| Formula | Space group | Theory | Electron effective mass [mₑ] |
|---|---|---|---|
| HfSnGe2O8 | C2/m, monoclinic | r2SCAN meta-GGA | 0.31 |